DFT results

bare W(110) surface, reaction HfCp(NMe2)3 → C11H22HfN3* + H* (by C-H scission; HfCp(NMe2)3 = (cyclopentadienyl)tris(dimethylamido)hafnium) at a full inhibitor layer of 1,3-dimethylimidazol-2-ylidene (bound by IMe → C5H7N2* + ½ H2; 3.4 per nm²), less one molecule per cell,, 1.48 nm² supercell
functional: r²SCAN+rVV10
remark: not checked against measurements
ETS − E(separated reactants): -0.81 eV
ETS − EIS, with the adsorbed state as initial state (IS): 0.21 eV
ΔETS, inhibited minus uninhibited surface, each at its best site: 2.41 eV
energy change of reaction from isolated reactants to adsorbed products: -1.91 eV